DFT results

[HSE06] Sc2NiIn (space group P4/mmm), (110) surface, 4.5 Å film: N(E) within ~0.2 eV of EF = 0.444 states/eV per atom
[PBEsol] Mn2CrCGe (space group I4/mcm), (100) surface, 10.4 Å film: N(E) within ~0.2 eV of EF = 0.815 states/eV per atom, electron spin polarization in an energy window around EF = 5.60 %
[PBEsol] Sc2Au6In (space group C2/m): N(E) within ~0.2 eV of EF = 0.376 states/eV per atom
[r2SCAN] O3-NaTiS2: N(E) within ~0.2 eV of EF = 0.680 states/eV per atom, Fermi-surface average of vF = 2.954 10⁵ m/s
[LDA] ScZrCu4Ga2 (space group P-6m2), (11-20) slab, thickness t = 4.2 Å: N(E) within ~0.2 eV of EF = 0.640 states/eV per atom
[r2SCAN] Pt4Ni5 (space group C2/m), (1 1 0) slab, thickness t = 13.3 Å: N(E) within ~0.2 eV of EF = 0.910 states/eV per atom, electron spin polarization in an energy window around EF = -65.00 %, largest on-site spin moment = 1.096 μ_B
[HSE06] Ti2V2C3N (space group R-3m), (11-20) surface, 5.9 Å film: N(E) within ~0.2 eV of EF = 0.379 states/eV per atom
[r2SCAN] Co3Si (space group Cmcm), (0 1 0) slab, thickness t = 11.0 Å: N(E) within ~0.2 eV of EF = 0.599 states/eV per atom, electron spin polarization in an energy window around EF = -41.51 %, largest on-site spin moment = 1.945 μ_B
[HSE06] SrRh2Ga2 (space group P4/nmm), (1 0 0) slab, thickness t = 4.3 Å (remark: doubtful): N(E) within ~0.2 eV of EF = 0.207 states/eV per atom
[PBEsol] Sr2PtAl (space group R3m), (11-20) surface, 10.8 Å film: N(E) within ~0.2 eV of EF = 0.828 states/eV per atom
[mBEEF] Ni3Cu (space group P4/mmm), (110) surface, 3.5 Å film: N(E) within ~0.2 eV of EF = 1.092 states/eV per atom, electron spin polarization in an energy window around EF = -68.02 %, largest on-site spin moment = 0.800 μ_B
[AM05] D1a MoNi4, (1 0 1) slab, thickness t = 11.9 Å: N(E) within ~0.2 eV of EF = 1.028 states/eV per atom
[vdW-DF-cx] MgPtAs (space group F-43m), (1 1 0) slab, thickness t = 12.8 Å: N(E) within ~0.2 eV of EF = 0.431 states/eV per atom
[PBEsol] Cu8P (space group I4/mmm), (1 0 0) slab, thickness t = 15.1 Å: N(E) within ~0.2 eV of EF = 0.353 states/eV per atom
[HSE06] Al5Si (space group P-62m), (10-10) slab, thickness t = 8.4 Å: N(E) within ~0.2 eV of EF = 0.374 states/eV per atom
[HSE06] TaSnPtS6 (space group Cm), ultrathin sheet, 1 ML: N(E) within ~0.2 eV of EF = 0.281 states/eV per atom
[WC] TiNi2Al (space group Fm-3m), (110) surface, 8.2 Å film: N(E) within ~0.2 eV of EF = 0.722 states/eV per atom
[WC] MgIn2As2, thin (10-10)-oriented layer, about 10 Å thick, orientation given in the ordered crystal's axes, with gallium in place of the outermost indium (remark: doubtful): N(E) within ~0.2 eV of EF = 0.579 states/eV per atom
[HSE06] CuGa2Te4, thin (101)-oriented layer, about 10 Å thick, orientation given in the ordered crystal's axes, with selenium in place of the outermost tellurium: N(E) within ~0.2 eV of EF = 0.419 states/eV per atom
[HSE03] SrRuIrGa2 (space group I-4m2), (1 0 0) slab, thickness t = 12.7 Å: N(E) within ~0.2 eV of EF = 0.477 states/eV per atom
[HSE06] Sc4HfAl2 (space group R-3m), (10-11) surface, 4.1 Å film: N(E) within ~0.2 eV of EF = 1.202 states/eV per atom
[HSE06] Fe3Al2Ge (space group P63/mmc), (10-10) slab, thickness t = 12.6 Å: N(E) within ~0.2 eV of EF = 0.317 states/eV per atom, electron spin polarization in an energy window around EF = -17.79 %, largest on-site spin moment = 2.849 μ_B
[r2SCAN+D3(BJ)-ATM] Ag5Al2 (space group R-3m), (10-11) slab, thickness t = 10.0 Å (remark: doubtful: the cells may differ in a second way, such as a distortion that only some of them made, so their differences needn't come from the stated change): N(E) within ~0.2 eV of EF = 0.314 states/eV per atom
[PBEsol] Co6Ga5Al (space group Cmmm), (0 1 0) slab, thickness t = 6.0 Å: N(E) within ~0.2 eV of EF = 0.993 states/eV per atom
[PBEsol] SrRh2Sn2 (space group I4/mmm), (1 0 1) slab, thickness t = 12.3 Å: N(E) within ~0.2 eV of EF = 0.607 states/eV per atom
[PBEsol+D3(BJ)] AuCuIn, thin (001)-oriented layer, ≈14-Å-thick layer, indices in the ordered crystal's lattice basis: N(E) within ~0.2 eV of EF = 0.319 states/eV per atom
[HSE06] AgCuIn2Bi2 (space group F222): N(E) within ~0.2 eV of EF = 0.344 states/eV per atom
[PBEsol] ScTi2PtN (space group I4/mcm), (1 0 0) slab, thickness t = 11.4 Å: N(E) within ~0.2 eV of EF = 0.663 states/eV per atom
[MS-B86bl] HfTa5Mo4 (space group P4/mmm): N(E) within ~0.2 eV of EF = 0.906 states/eV per atom
[r2SCAN] Zr8Sn, thin (110)-oriented layer, parent-cubic {100} orientation, thickness of about 14 Å, with replacement of the outermost zirconium by scandium: N(E) within ~0.2 eV of EF = 1.416 states/eV per atom
[r2SCAN+rVV10] Ti3WIr2 (space group P4/mmm), (1 0 1) slab, thickness t = 8.8 Å: N(E) within ~0.2 eV of EF = 0.887 states/eV per atom
[PBEsol] Ta3Mo4, thin (001)-oriented layer, parent-cubic {100} orientation, thickness of about 11 Å, with replacement of the outermost molybdenum by niobium: N(E) within ~0.2 eV of EF = 1.149 states/eV per atom